First-principles data

Calculations on a Ga atom (bonded to 4 O at 1.79 to 1.85 Å) in amorphous InGaZnO4 of low density (5.53 g/cm³) (defect-free, quenched sample 1) with r²SCAN (remark: such values missed their lab check; a learned potential made the glass) yield a NQCC C_Q for Ga-71 of -10.6 MHz and a ηQ of 0.46.